Mg substituting for Al at the Σ5 (310)[001] symmetric tilt grain boundary in CsCl-type RuAl, substituting for Al 2.0 Å from the boundary plane, one solute atom per 0.84 nm² / DFT (r2SCAN) (remark: not checked against measurements) / segregation energy from substitutional solution in the RuAl bulk (negative when the solute is bound): -0.34 eV